Computed values

r2SCAN predicts that Cd3 Hg1 Se2 Te2 (No. 35) has a unit-cell parameter a of 8.999 Å, a unit cell dimension b of 9.002 Å and a lattice parameter c of 6.332 Å.